Calculated properties

Calculations on orthorhombic Cu3Sr2S2O3 [Imm2] with r2SCAN (remark: doubtful: the cell and its end members may not have kept one structure) yield an alloy formation enthalpy from the Immm parent compounds Sr2Cu3O5 and Sr2Cu3S5 of 150.9 meV/atom. With PBEsol, we obtain for orthorhombic Cu3Sr2S3O2 [Imm2] (remark: doubtful: the cell and its end members may not have kept one structure) an alloy formation enthalpy from the Immm parent compounds Sr2Cu3O5 and Sr2Cu3S5 of 120.1 meV/atom.